DFT results

With DFT (LDA), we obtain for the (100) facet of NbYSi (#129) (11.9 Å thick film) (remark: doubtful: it includes the strain energy of another functional's geometry) a surface energy σ of 2.01 J m-2.
Calculations on the (110) facet of AgPd2Sb (#225) (6.8 Å thick film) with r²SCAN+SOC yield a surface energy σ of 0.88 J m-2.
Calculations on the (110) facet of Zn2ZrMg (#225) (20.7 Å thick film) with r²SCAN+D3(BJ) yield a surface energy σ of 1.58 J m-2.
With DFT-r2SCAN, we obtain for the (100) facet of Ni2Hf2Mg (#127) (14.4 Å thick film) a surface energy σ of 2.08 J m-2.
With PBEsol+U, we obtain for the (110) facet of fluorite neptunium dioxide (7.5 Å thick film) (remark: doubtful: it includes the strain energy of another functional's geometry) a surface energy σ of 1.33 J m-2.
Calculations on the (001) surface of Hf4TiN5 (I4/m) (8.9 Å film) with DFT-HSE06 (remark: doubtful: it includes the strain energy of another functional's geometry) yield a surface energy σ of 1.56 J m-2.
With MS-B86bl, we obtain for the (100) facet of Np (neptunium) (#129) (6.8 Å thick film) (remark: doubtful: it includes the strain energy of another functional's geometry) a surface energy σ of 2.12 J m-2.
Calculations on the (110) surface of PtGe2 (Pnnm) (12.7 Å film) with DFT-PBEsol yield a surface energy σ of 1.02 J m-2.
With r²SCAN+SOC, we obtain for the (001) facet of VTlCs2Se4 (#121) (11.5 Å thick film) (remark: doubtful: it includes the strain energy of another functional's geometry) a surface energy σ of 0.18 J m-2.
Calculations on the (110) facet of AuNiPd2 (#123) (3.9 Å thick film) with DFT-PBEsol yield a surface energy σ of 1.81 J m-2.
Calculations on the (10-10) facet of MoTiSi (#189) (5.9 Å thick film) with DFT-r2SCAN yield a surface energy σ of 2.53 J m-2.
Calculations on the (001) facet of Cu3NiPt2 (#141) (5.5 Å thick film) with DFT-PBEsol yield a surface energy σ of 2.04 J m-2.
Calculations on the (100) facet of AgSrBa2 (#62) (8.5 Å thick film) with vdW-DF-cx (remark: doubtful: it includes the strain energy of another functional's geometry) yield a surface energy σ of 0.73 J m-2.
Calculations on the (100) facet of BiRhCa (#62) (14.6 Å thick film) with PET-OMAD-S (machine-learned potential) yield a surface energy σ of 0.73 J m-2.
Calculations on the (111) facet of Rh6Mg2C (#225) (18.1 Å thick film) with DFT-HSE06 (remark: doubtful: it includes the strain energy of another functional's geometry) yield a surface energy σ of 1.94 J m-2.
With PET-MAD-S 1.6 (machine-learned potential), we obtain for the (010) facet of ordered Sr0.5Ca0.5Ga (#38) (6.2 Å thick film) a surface energy σ of 0.82 J m-2.
With SevenNet-l3i5 (machine-learned potential), we obtain for the (10-10) facet of Cu2NiPd (#166) (4.5 Å thick film) a surface energy σ of 1.56 J m-2.
Calculations on the (100) facet of MnV2Ti (#71) (7.3 Å thick film) with BEEF-vdW (remark: doubtful: it includes the strain energy of another functional's geometry) yield a surface energy σ of 2.57 J m-2.
With PET-OMAD-S (machine-learned potential), we obtain for the (010) surface of BaMgF4 (Cmcm) (7.2 Å film) a surface energy σ of 0.25 J m-2.
With MACE-MPA-0 (machine-learned potential), we obtain for the (001) facet of Pt8Cr2V (#71) (11.5 Å thick film) a surface energy σ of 1.83 J m-2.
Calculations on the (11-20) facet of Cu2AuLa (#160) (6.4 Å thick film) with r²SCAN+rVV10 (remark: doubtful: it includes the strain energy of another functional's geometry) yield a surface energy σ of 1.30 J m-2.
Calculations on the (110) facet of NbRuO4 (#109) (9.6 Å thick film) with DFT-HSE06 (remark: doubtful: it includes the strain energy of another functional's geometry) yield a surface energy σ of 1.21 J m-2.
Calculations on the (101) facet of Co4RuSi5 (#123) (11.1 Å thick film) with DFT-PBEsol yield a surface energy σ of 2.15 J m-2.
Calculations on the (11-20) facet of Al4NiYGe2 (#166) (8.1 Å thick film) with DFT-HSE06 (remark: doubtful: it includes the strain energy of another functional's geometry) yield a surface energy σ of 1.37 J m-2.
With DFT (LDA), we obtain for the (0001) surface of CdSb2 (P-3m1) (11.0 Å film) (remark: doubtful: it includes the strain energy of another functional's geometry) a surface energy σ of 1.10 J m-2.
Calculations on the (110) facet of AlAgCoTi (#99) (12.1 Å thick film) with DFT-HSE06 (remark: doubtful: it includes the strain energy of another functional's geometry) yield a surface energy σ of 1.34 J m-2.
Calculations on the (101) facet of GaRu2Sc3 (#123) (12.2 Å thick film) with DFT-r2SCAN yield a surface energy σ of 2.07 J m-2.
Calculations on the (11-20) surface of Al5PSb4 (R3m) (8.5 Å film) with PET-OMAD-S+D3(BJ) (machine-learned potential) yield a surface energy σ of 0.82 J m-2.
Calculations on the (010) surface of Ca2AgCu2 (C2/c) (11.1 Å film) with HSEsol (remark: doubtful: it includes the strain energy of another functional's geometry) yield a surface energy σ of 0.84 J m-2.
With DFT-PBEsol, we obtain for the (101) facet of RuSrPF (#129) (14.5 Å thick film) a surface energy σ of 1.21 J m-2.
With DFT-HSE06, we obtain for the (11-20) facet of Al2Cu3Ag (#156) (8.2 Å thick film) (remark: doubtful: it includes the strain energy of another functional's geometry) a surface energy σ of 1.11 J m-2.
Calculations on the (11-20) facet of GaMnMoC (#164) (4.4 Å thick film) with PET-OMat-S (machine-learned potential) yield a surface energy σ of 2.08 J m-2.